Simulation summary

RbAuC2 (space group P42/mmc) by DFT-HSE06 => effective mass of electrons 0.36 m_e
Rb₂SrCaAs₂ (space group P4̄m2) by SCAN => effective mass of electrons 0.25 m_e
BST50 (BaSrTi₂O₆) (space group Pmm2), 2 + 2 superlattice by DFT-r2SCAN => effective mass of electrons 0.70 m_e
Zn2PN3 (space group Cmc21) by DFT-r2SCAN => effective mass of electrons 0.33 m_e
MgAsP (space group C222), 2 + 2 superlattice by SG4 => effective mass of electrons 0.15 m_e
Ba₂HFI₂ (space group P4̄m2), 1 + 1 superlattice by DFT-r2SCAN => effective mass of electrons 0.53 m_e
HfTiS₄ (space group P3̄m1), 3 + 3 superlattice by r2SCAN+D3(BJ) => effective mass of electrons 1.05 m_e
Cs₂BiSbS₄ (space group R3m), 2 + 2 superlattice by DFT-r2SCAN => effective mass of electrons 0.28 m_e
BaSrMg₂P₂H₂ (space group P3m1), 1 + 1 superlattice by DFT-PBEsol => effective mass of electrons 0.33 m_e
RbKCu2C4 (space group Pmmm), 2 + 2 superlattice by DFT-r2SCAN => effective mass of electrons 0.41 m_e
chalcopyrite copper aluminum diselenide by DFT-r2SCAN => effective mass of electrons 0.15 m_e
Hg₂Mg₄S₂Te₃Se (space group Cm) by DFT-PBEsol (remark: doubtful: the gap is so narrow that the bands may be inverted) => effective mass of electrons 0.06 m_e
SnPbSb2O4ICl (space group Cm), 2 + 2 superlattice by DFT-HSE06 (remark: doubtful: the result may have an error that comes from the set-up or the analysis) => effective mass of electrons 0.41 m_e
ZnSiAsP (space group I2₁2₁2₁), 1 + 1 superlattice by DFT-HSE06 (remark: doubtful) => effective mass of electrons 0.34 m_e
RbGaS₂ (space group Ama2) by DFT-PBEsol => effective mass of electrons 0.34 m_e
Re₂AlGaSi₂ (space group P2₁/m), 2 + 2 superlattice by DFT-r2SCAN (remark: doubtful) => effective mass of electrons 0.51 m_e
Ag₂AlFeCl₆I₂ (space group P1), 1 + 1 superlattice by DFT-PBEsol => effective mass of electrons 3.54 m_e
Th₂SnPbS₆ (space group Pm), 1 + 1 superlattice by DFT-r2SCAN => effective mass of electrons 0.99 m_e
Mg₂TiGeO₆ (space group C2/m), 1 + 1 superlattice by DFT-PBEsol (remark: doubtful) => effective mass of electrons 1.20 m_e
InGaV2O8 (space group P-1), 2 + 2 superlattice by DFT-PBEsol (remark: doubtful) => effective mass of electrons 2.21 m_e
BaSrSn2N4 (space group I-4), 1 + 1 superlattice by DFT-HSE06 => effective mass of electrons 0.27 m_e
KAu₂As (space group I4̄2d) by SCAN (remark: doubtful) => effective mass of electrons 0.29 m_e
scandium(III) telluride (Sc₂Te₃) (space group I4₁md) by DFT-r2SCAN => effective mass of electrons 3.01 m_e
Cs₂PdBiSb (space group C2/m), 2 + 2 superlattice by DFT-PBEsol => effective mass of electrons 0.23 m_e